{"compound": "Al4B9", "space_group": "R-3m", "method": "r²SCAN", "volume [Å³/atom]": 8.6}
{"compound": "MgCN2", "space_group": "I-42d", "method": "r2SCAN+rVV10", "volume [Å³/atom]": 7.6}
{"compound": "HgGa2SiAs4", "space_group": "I-42m", "method": "r2SCAN+rVV10", "volume [Å³/atom]": 23.1}
{"compound": "SrHfS2", "space_group": "P63/mmc", "method": "r²SCAN", "volume [Å³/atom]": 21.1}